Computed values

Task: estimate the PBEsol result for orthorhombic HfSrO3 [Imma] (-1% uniaxial strain along [100]).
Answer: distance from strontium to the furthest atom in its first coordination sphere 2.610 Å and average Poisson strain 0.235 %

Task: estimate the PBEsol result for orthorhombic Ti2SrBaO6 [Amm2] (at 8 GPa).
Answer: distance from strontium to the furthest atom in its first coordination sphere 2.750 Å and ΔV/V -4.475 %

Q: What does PBEsol give for monoclinic Ga2SrAs2 [P2_1/c] (-3% biaxial strain in the (001) plane)?
A: The distance from strontium to the furthest atom in its first coordination sphere is 3.922 Å and the εzz (z normal to the (001) plane) is 2.619 %.

Task: estimate the PBE result for orthorhombic ZrSr2O4 [Pbam].
Answer: distance from strontium to the furthest atom in its first coordination sphere 2.991 Å

Q: What does PBEsol give for SrTiO3 [Amm2]?
A: The distance from strontium to the furthest atom in its first coordination sphere is 2.817 Å.

Q: What does PBEsol give for orthorhombic RuSrO3 [Imma] (-3% biaxial strain in the (001) plane)?
A: The distance from strontium to the furthest atom in its first coordination sphere is 2.518 Å and the εzz (z normal to the (001) plane) is 2.639 %.

Task: estimate the r2SCAN result for SrNb2C2 [P2/m] (-2% biaxial strain in the (001) plane).
Answer: distance from strontium to the furthest atom in its first coordination sphere 3.770 Å and εzz (z normal to the (001) plane) 1.343 %

Task: estimate the PBE result for orthorhombic RhSr2O2S2 [Imm2] (+1% biaxial strain in the (001) plane).
Answer: distance from strontium to the furthest atom in its first coordination sphere 3.444 Å and εzz (z normal to the (001) plane) -0.638 %

Task: estimate the PBEsol result for SrFePt [Imma] (+2.4% uniaxial strain along [100]).
Answer: distance from strontium to the furthest atom in its first coordination sphere 3.402 Å and average Poisson strain -0.776 %

Q: What does PBEsol give for orthorhombic ZrSrO3 [Cmcm] (-2.25% biaxial strain in the (001) plane)?
A: The distance from strontium to the furthest atom in its first coordination sphere is 2.991 Å and the εzz (z normal to the (001) plane) is 1.917 %.

Q: What does PBEsol give for orthorhombic InSrGe [Pnma] (+2% uniaxial strain along [100])?
A: The distance from strontium to the furthest atom in its first coordination sphere is 3.771 Å and the average Poisson strain is -0.383 %.

Q: What does PBE give for orthorhombic SnSrO3 [Pnma] (+2% uniaxial strain along [010])?
A: The distance from strontium to the furthest atom in its first coordination sphere is 2.890 Å and the average Poisson strain is -0.559 %.

Q: What does r2SCAN give for orthorhombic Zr2SrBaO6 [Imm2]?
A: The distance from strontium to the furthest atom in its first coordination sphere is 2.679 Å.

Task: estimate the PBEsol result for tetragonal Ti2CaSrO6 [P4mm] (+3.6% biaxial strain in the (001) plane) (remark: doubtful).
Answer: distance from strontium to the furthest atom in its first coordination sphere 2.825 Å

Q: What does r2SCAN give for orthorhombic AlSr3As3 [Cmce] (-3% uniaxial strain along [100])?
A: The distance from strontium to the furthest atom in its first coordination sphere is 3.662 Å and the average Poisson strain is 0.734 %.

Q: What does PBEsol give for monoclinic Ni4ZrSrP4 [C2/m] (-1.5% biaxial strain in the (100) plane)?
A: The distance from strontium to the furthest atom in its first coordination sphere is 3.057 Å and the εzz (z normal to the (100) plane) is 1.291 %.